Simulation summary

According to r2SCAN, MnFeB(20-1) surface in C2/m has a work function Φ of 4.61 eV. According to r2SCAN, Mg2Au(112) surface in I4/mcm has a work function Φ of 3.83 eV. According to r²SCAN+rVV10, PaC(100) surface in Fm-3m has a work function Φ of 2.15 eV. At the r2SCAN level, Ta2SnC(10-12) surface in P63/mmc shows a work function Φ of 3.86 eV. According to r2SCAN, orthorhombic TiNiSi(013) surface in Pnma (ISPIN = 1) has a work function Φ of 4.41 eV. At the r2SCAN level, Mn3Sn2Ge(10-10) surface in P6/mmm shows a work function Φ of 4.44 eV. At the r2SCAN level, ScTe5(041) surface in Cmcm shows a work function Φ of 4.98 eV. According to r2SCAN, tetragonal Mn2B(112) surface has a work function Φ of 4.04 eV. At the r2SCAN level, the (111) surface of SrMg2Au4 in I4/mmm shows a work function Φ of 3.43 eV. At the r2SCAN level, the (101) surface of TiTa4Nb4 in I4/mmm shows a work function Φ of 3.73 eV. At the r2SCAN level, DyFe2Si2(105) surface in I4/mmm shows a work function Φ of 3.57 eV. According to r2SCAN, HfZrO(010) surface in P21/c has a work function Φ of 4.12 eV. At the r2SCAN level, Hf5Ge3(111) surface in I4/mcm shows a work function Φ of 4.10 eV. At the r2SCAN level, Ta4GaSi(201) surface in P4/mcc shows a work function Φ of 3.99 eV. According to r2SCAN, HoTl(110) surface in Pm-3m has a work function Φ of 3.75 eV. According to r2SCAN, KTa3S6(0001) surface in P-62m has a work function Φ of 2.18 eV.